| Formula | System | Functional | Remark | E_TS − E_IS, with the adsorbed reactant as initial state [eV] | Transition-state destabilization relative to the clean surface, both energies referenced to the gas (positive = less stable) [eV] |
|---|---|---|---|---|---|
| CH3CH(CH3)OH* → CH3CH(CH3)O* + H* on Ru(0001) already carrying 9.8 × 10¹⁴ O adatoms/cm² | slab cell with a surface area of 1.02 nm² | optB88-vdW//rev-vdW-DF2 | the same calculation in rev-vdW-DF2 missed its lab check on clean surfaces' barriers | 1.35 | 0.23 |